First-principles data

Calculations on the [WO(OH)5]²⁻ dianion in the aqueous phase (octahedrally coordinated, doublet spin state) with ωB97M-V/SMD//B3LYP-D4 with no outer waters yield a Wiberg bond index for W–O(oxido) of 1.58, a lowest W–OH Wiberg bond index of 0.45 and a highest WBI among the W–OH bonds of 0.61.
Calculations on [WO(OH)2(H2O)3]2+ in water (S = 0 state in a distorted octahedral environment) with ωB97M-V/SMD//B3LYP-D4 with no outer waters yield a Wiberg bond index for W–O(oxido) of 1.96, a lowest W–OH Wiberg bond index of 1.05, a highest WBI among the W–OH bonds of 1.06, a smallest Wiberg bond order among the W–OH2 bonds of 0.27 and a largest Wiberg index between tungsten and any aqua ligand of 0.40.